Simulation summary

La3Au3SbAs2H3 (R3) by PET-MAD-S 1.6 (machine-learned potential) → polycrystalline shear wave velocity 1.843 km/s, θD from the mean sound velocity 228.2 K